Crystal, System, Method, Center-to-ligand d_min(Si–O) [Å], Maximum Si–O distance (central atom to ligand) [Å], Distance between Si and Cl [Å], Smallest angle subtended at silicon by its chlorine and oxygen neighbours [deg], θ_max(Cl–Si–O) [deg], Bond angle ∠(O–Si–O) [deg]
gaseous SiOCl(OH), name: chloro(hydroxo)oxosilicon, ωB97X-D3(BJ), 1.508, 1.615, 2.001, 106, 127, 128